First-principles data

formula, space group, system, expt., functional, remark, result
orthorhombic SbTaO4, Pnna, -, SbTaO4 (phase not stated): band gap 3.7 eV (powder), DD-r²SCANH, -, calculated largest gap near EF 4.723 eV; calculated HOMO-LUMO gap 4.723 eV
trigonal HfTiSnS6, P3m1, -, -, HSE12s, -, calculated largest gap near EF 1.333 eV; calculated HOMO-LUMO gap 1.333 eV
Pb5SnS2Te4, Pm, "Bi substituting for Pb (site 3 of 5), 1 in 10", -, r²SCAN, -, calculated largest gap near EF 0.546 eV; calculated HOMO-LUMO gap 0.000 eV
cubic perovskite SrSiO3, -, "Ir dopant on a Sr site (Ir(Sr)), 1/8 substitution", -, DD-r²SCANH, -, calculated largest gap near EF 4.471 eV; calculated HOMO-LUMO gap 4.471 eV; net spin magnetization integrated over the cell 3 Bohr magnetons; largest local magnetic moment (spin contribution) 2.489 Bohr magnetons
cubic NaLuRuH6, F-43m, -, -, HSE, -, calculated largest gap near EF 4.059 eV; calculated HOMO-LUMO gap 4.059 eV
8H-ZnS, -, "C dopant on a Zn site (C(Zn)) (site 2 of 4), 1/24 substitution", "undoped ZnS (8H, P63mc): band gap 3.83 eV", r²SCAN, -, calculated largest gap near EF 1.292 eV; calculated HOMO-LUMO gap 1.292 eV
monoclinic Zn3AsBr2I, Pm, "neutral I-on-Br antisite defect (I(Br)) (2-fold site), 28-atom supercell", -, CAM-B3LYP, -, calculated largest gap near EF 4.783 eV; calculated HOMO-LUMO gap 4.783 eV
ZrO2, P42/nmc, "Ni substituting for Zr, 1 in 8", "undoped ZrO2 (tetragonal, P42/nmc): band gap 5.8 eV", HSE, doubtful, calculated largest gap near EF 3.133 eV